{"formula": "Li3Pd2Be13", "sg": "P-6m2", "xc": "DFT (PBEsol)", "crystal density [g/cc]": 3.42, "energy relative to the most stable decomposition products [meV per atom]": 75, "DOS at the Fermi level [per eV per atom]": 0.33}
{"formula": "K4Cu6O5", "sg": "P-62c", "xc": "r2SCAN+U", "crystal density [g/cc]": 4.03, "energy relative to the most stable decomposition products [meV per atom]": 15}
{"formula": "Ca3AlO", "sg": "Pm-3m", "xc": "DFT (r2SCAN)", "crystal density [g/cc]": 2.42, "energy relative to the most stable decomposition products [meV per atom]": 13, "E_coh per atom [eV per atom]": 3.94, "DOS at the Fermi level [per eV per atom]": 0.54}
{"formula": "IrZn2", "sg": "Cmmm", "xc": "r2SCAN+rVV10", "crystal density [g/cc]": 13.22, "E_coh per atom [eV per atom]": 3.88, "DOS at the Fermi level [per eV per atom]": 0.33}